Calculated properties

V2O3 (space group P-1) | r2SCAN+U | d_NN(V–O) 1.94 angstrom
Ba2Ca6Rh (space group Fm-3m) | DFT (r2SCAN) | d_NN(Ca–Rh) 2.79 angstrom | d_NN(Ba–Ca) 4.09 angstrom
Ni2Zn (space group C2/m) | DFT (r2SCAN) | Ni–Ni nearest-neighbor distance 2.44 angstrom | d_NN(Ni–Zn) 2.48 angstrom
Rb2Al2V2O9 (space group P-1) | DFT (r2SCAN) | d_NN(V–O) 1.63 angstrom | d_NN(Al–O) 1.70 angstrom | d_NN(Rb–O) 2.88 angstrom
Fe5CoIr6 (space group C2/m) | DFT (r2SCAN) | d_NN(Fe–Ir) 2.60 angstrom | d_NN(Co–Ir) 2.61 angstrom
Mg3PtAl3Sn2 (space group P-62m) | DFT (r2SCAN) | d_NN(Pt–Al) 2.60 angstrom | d_NN(Mg–Pt) 2.67 angstrom | d_NN(Al–Sn) 2.83 angstrom
Ho2(C2O4)(HPO3)2·4H2O (space group P-1) | DFT (r2SCAN) | d_NN(H–O) 0.97 angstrom | d_NN(C–O) 1.25 angstrom | d_NN(H–P) 1.39 angstrom | d_NN(P–O) 1.52 angstrom | d_NN(Ho–O) 2.27 angstrom
C4H12O14P2Zn (space group P-1) | r2SCAN+rVV10 | d_NN(H–O) 0.98 angstrom | d_NN(H–C) 1.09 angstrom | d_NN(C–O) 1.23 angstrom | d_NN(P–O) 1.49 angstrom | d_NN(Zn–O) 2.01 angstrom
La4N2TeSe2 (space group C2/m) | r2SCAN+rVV10 | d_NN(La–N) 2.22 angstrom | d_NN(La–Se) 3.19 angstrom | d_NN(La–Te) 3.24 angstrom
TaNb12Sb3 (space group Pmmm) | DFT (r2SCAN) | Nb–Nb nearest-neighbor distance 2.55 angstrom | d_NN(Ta–Nb) 2.92 angstrom | d_NN(Nb–Sb) 2.95 angstrom
AuSb (space group Cm) | DFT (r2SCAN) | d_NN(Au–Sb) 2.73 angstrom
Cr2NiRh6 (space group Fmmm) | DFT (r2SCAN) | d_NN(Cr–Rh) 2.56 angstrom | d_NN(Ni–Rh) 2.61 angstrom
MgTi2MnIr2Al2 (space group P-4m2) | DFT (r2SCAN) | d_NN(Ir–Al) 2.66 angstrom | d_NN(Mn–Al) 2.66 angstrom | d_NN(Ti–Ir) 2.66 angstrom | d_NN(Ti–Mn) 2.66 angstrom | d_NN(Mg–Ti) 2.70 angstrom
Ba3N2 (space group P-3m1) | r2SCAN+rVV10 | d_NN(Ba–N) 2.60 angstrom
Zn3Mn3O8 (space group C2/m) | r2SCAN+U | d_NN(Mn–O) 1.90 angstrom | d_NN(Zn–O) 1.95 angstrom
PuO(CO3) (space group P6_3/mmc) | DFT (r2SCAN) | d_NN(C–O) 1.28 angstrom | d_NN(Pu–O) 2.06 angstrom
LaMg4Rh (space group Pmma) | DFT (r2SCAN) | d_NN(La–Rh) 2.60 angstrom | d_NN(Mg–Rh) 2.70 angstrom | Mg–Mg nearest-neighbor distance 2.92 angstrom
Th2PuS3 (space group C2/m) | DFT (r2SCAN) | d_NN(Pu–S) 2.81 angstrom | d_NN(Th–S) 2.84 angstrom
NaRaTaSe4 (space group P2_1/m) | r2SCAN+rVV10 | d_NN(Ta–Se) 2.36 angstrom | d_NN(Na–Se) 3.05 angstrom | d_NN(Ra–Se) 3.29 angstrom
YHPo (space group P-6m2) | DFT (r2SCAN) | d_NN(Y–H) 2.35 angstrom | d_NN(Y–Po) 3.21 angstrom
BiFe2InO6 (space group R3) | r2SCAN+U | d_NN(Fe–O) 1.94 angstrom | d_NN(In–O) 2.17 angstrom | d_NN(Bi–O) 2.34 angstrom
Ti6NbSb (space group Amm2) | DFT (r2SCAN) | Ti–Ti nearest-neighbor distance 2.73 angstrom | d_NN(Ti–Nb) 2.78 angstrom | d_NN(Ti–Sb) 2.88 angstrom
Hf6N (space group P-31c) | DFT (r2SCAN) | d_NN(Hf–N) 2.24 angstrom
ScNiSn3 (space group Cmmm) | DFT (r2SCAN) | d_NN(Ni–Sn) 2.38 angstrom | d_NN(Sc–Sn) 3.27 angstrom